DFT results

* Fr$_2$TlF$_4$ (space group I4/mmm, No. 139): r²SCAN interband ε2 (0.5 eV) 0.00, interband ε2 (0.75 eV) 0.00, interband ε2 (1 eV) 0.00, interband ε2 (1.25 eV) 0.00, interband ε2 (1.5 eV) 0.00, interband ε2 (2 eV) 0.00
* K2V8O21 (space group C2/m): r²SCAN gap slope with pressure -15.8 meV/GPa, theoretical gap slope with log volume 1.00 eV, theoretical least direct gap slope with log volume 0.38 eV, hydrostatic bulk modulus 62.9 GPa
* Tl$_2$Sc$_2$ZrSe$_6$ (space group C2/m, No. 12): r2SCAN+rVV10 shifted to the HSE06 gap refractive index at long wavelengths 2.88, electronic permittivity 8.28, refractive index at 589 nm 3.43, birefringence at long wavelengths 0.030, birefringence at 589 nm 0.125, onset of direct absorption at 1 per μm 2.15 eV
* Cs$_5$Rb$_2$OCl (space group Cmc2$_1$, No. 36): r2SCAN+rVV10 states at the Fermi level 0.53 per eV per atom
* Ta$_5$Nb$_4$W (space group P4/mmm, No. 123): r²SCAN nearest neighbours (Ta–W) 2.80 Å, nearest neighbours (Ta–Nb) 2.85 Å
* CsIn$_4$Cl$_5$ (space group C2/m, No. 12): r2SCAN+rVV10 formation energy -1.2 eV/atom
* Li$_2$PdP$_4$O$_{12}$ (space group P$\bar{1}$, No. 2): r²SCAN electron density of states mass 21 m_e, effective density of conduction states at 300 K 2.4e+21 per cm³, distance to the next conduction band 2.83 eV, hole mass 11 m_e, hole density of states mass 11 m_e, effective density of valence states at 300 K 9.3e+20 per cm³
* C$_{11}$H$_5$AuCl$_2$F$_5$N (space group P$\bar{1}$, No. 2): r2SCAN+rVV10 mean Bader charge (N) -1.29 e, mean Bader charge (H) 0.11 e, mean Bader charge (Au) 0.82 e, mean Bader charge (C) 0.37 e, mean Bader charge (Cl) -0.40 e, mean Bader charge (F) -0.67 e
* cubic Li4CeCu3F12 (space group Im-3): r2SCAN+U colour CIELAB (L*) 29, colour CIELAB (a*) -1, colour CIELAB (b*) -1, colour CIELAB (C*) 1
* C$_{18}$H$_{20}$CuN$_6$O$_{14}$ (space group P$\bar{1}$, No. 2): r2SCAN+rVV10 nearest neighbours (N–H) 1.02 Å, nearest neighbours (C–H) 1.08 Å, nearest neighbours (O–N) 1.22 Å, nearest neighbours (C–O) 1.25 Å, nearest neighbours (C–C) 1.37 Å, nearest neighbours (Cu–O) 1.92 Å
* LaY3Ga4 (space group P4/mmm): r²SCAN electrons per atom (filled shells, La 5d) 2.4, band centre from the Fermi level (filled shells, La 5d) -2.21 eV, electrons per atom (filled shells, La 4f) 0.2, band centre from the Fermi level (filled shells, La 4f) -1.20 eV, electrons per atom (filled shells, Y 4d) 2.0, band centre from the Fermi level (filled shells, Y 4d) -2.18 eV
* BaNi$_2$P$_2$ (space group Fddd, No. 70): r²SCAN states at the Fermi level per eV per atom of its element (Ba 5d) 0.30, states at the Fermi level per eV per atom of its element (Ni 3d) 0.73, states at the Fermi level per eV per atom of its element (P 3p) 0.51
* EuCu$_2$Ga$_3$ (space group P6/mmm, No. 191): r²SCAN reflectance (450 nm) 55 %, reflectance (550 nm) 64 %, reflectance (633 nm) 67 %, reflectance (650 nm) 67 %
* NaPrGeS4 (space group P21/m): r²SCAN quadrupole coupling size (Ge) 15.0 MHz, highest NQR line (Ge) 2.49 MHz
* Sc$_2$AgIn$_3$ (space group Pmm2, No. 25): r²SCAN states at the Fermi level 0.56 per eV per atom
* Sn$_2$SbSe$_3$ (space group Immm, No. 71), 119Sn Mössbauer spectroscopy: r2SCAN+rVV10 isomer shift against CaSnO3 or SnO2 (Sn) 3.59 mm/s, quadrupole splitting (Sn) 0.27 mm/s, field gradient Vzz (Sn) -2.98 ×10²¹ V/m², field gradient's asymmetry (Sn) 0.70